Q: What does HSE06 (partly with r2SCAN force constants) + T-matrix give for Au at the C position (Au_C) in 3C-carborundum (space group #216) (charge +1) (remark: not checked against measurements; the defect's scattering is probably a little low; a charged defect's resonance can depend on the cell's size; rough, as its electronic state depends on the k-points; the force constants are rough)?
A: The ν_res, lowest resonant scattering frequency of phonons, sharp or broad, from phase shifts is 2.7 THz.